Calculated properties

| crystal | case | method | remark | most stable defect charge state with the Fermi energy at the valence-band maximum of GaN [e] | stable charge state at the CBM of GaN [e] |
|---|---|---|---|---|---|
| C on Ga's site near the interface of Si3N4 on the polar faces of GaN | 0.5 Å into the GaN from interface 1, the Ga face, (0001), of GaN against Si3N4 | HISS | one site in one model; shallow levels aren't counted; includes a wider rearrangement of the stack | 1 | -1 |
| Ga vacancy near the interface of SiO₂ on the polar faces of GaN | GaN (0001) Ga-face against SiO₂, interface 1, 3.3 Å into GaN, site bonded to 4 N | TASK | one site in one model; shallow levels aren't counted; the defect moves or rebonds away from this site | 3 | -3 |
| O-vacancy–2H complex near the interface of an Al₂O₃ overlayer on GaN(0001) | 2.7 Å deep in a-Al₂O₃ on Ga-face GaN (0001), interface 1 | TASK | one site in one model; shallow levels aren't counted; the passivant doesn't stay bonded at the defect; includes a wider rearrangement of the stack | 4 | 0.00 |
| Ga-site vacancy with 3 H atoms added, near the interface of Al₂SiO₅ on (0001) GaN | 3.5 Å inside GaN from interface 1, Al₂SiO₅/GaN on the (0001) Ga face | HSE06 hybrid DFT | one site in one model; shallow levels aren't counted; includes a wider rearrangement of the stack; its depth differs with its charge | 6 | 0.00 |